Computed values

RuCo2IrRh2Al6 (Pmm2), Pmm2 order with 50% unlike pairs by DFT-HSE06 => electronic density of states near the Fermi level (within about 0.4 eV) 0.132 states/eV per atom